## GaFe₃Te₂ (space group No. 194)
r2SCAN meta-GGA results
rigidity modulus: 17 GPa
Young modulus: 44 GPa

## Sc5Ta2B12 (space group Immm), (001) surface
r2SCAN meta-GGA results
specific surface energy: 0.95 J/m^2